Within DFT (r2SCAN), V4Fe4BiSb3 (P-43m, #215) is found to have an E_form of 0.0 eV per atom.
KLaHf2O6 (I-42m) was studied in r2SCAN+D3(BJ), where its E_form equals -3.6 eV per atom.
Experimentally, Co2P (Pnma) has a formation enthalpy of -188 kJ/mol (298 K). Co2P (Pnma) was studied in DFT-PBEsol, where its E_form equals -0.6 eV per atom.
BiSbSeTe2 (Cm) was studied in LAK (remark: doubtful: it includes the strain energy of another functional's geometry), where its E_form equals -0.1 eV per atom.
Within DFT-PBE, TaMo2WCN3 (P3m1, #156) is found to have an E_form of -0.4 eV per atom.
Within MACE-MPA-0+D3(BJ) (machine-learned potential), Zr2N2O (Cm, #8) is found to have an E_form of -2.2 eV per atom.
TaNbS4 (P-3m1, #164) was studied in PBE+D3(BJ), where its E_form equals -1.1 eV per atom.
Within MACE-MPA-0 (machine-learned potential), YScSi3N4O3 (Cmm2, #35) is found to have an E_form of -2.1 eV per atom.